Calculated properties

MACE-MPA-0 (machine-learned potential) predicts that In4P3As (R-3m) has an enthalpy of formation of 0.0 eV per atom.

r2SCAN gives W2V2Si3Ge (Pm) an enthalpy of formation of -0.1 eV per atom.